r²SCAN + T-matrix and Boltzmann transport run on zinc-blende GeSi, Fe at an interstitial site (Fe_{i}), ordered structure, charge state +1, 3 unpaired electrons, free-carrier scattering neglected (remark: this method missed its lab check on dopants that give free carriers; leaves out scattering by the defect's spin or reorientation; rough, as its electronic state depends on the k-points; the real, disordered material conducts heat much less well) finished: defect concentration at which κ_latt(300 K) is 10% below its defect-free value = 3.7e+18 cm⁻³, defect concentration at which κ_latt(300 K) is 50% below its defect-free value = 6.6e+19 cm⁻³